crystal; system; theory; remark; fluorine–boron bond length [angstrom]; perpendicular height above the outermost heavy atom of the adsorbate-free substrate [angstrom]
clean (10-10)-oriented AlN surface; "F atom (in BF2; bonded to B) of reacted BF3 (split into BF2 (on Al and N) and F (on Al)), surface coverage 1.08 nm⁻²"; r²SCAN+rVV10; other products may be lower; 1.30; 2.6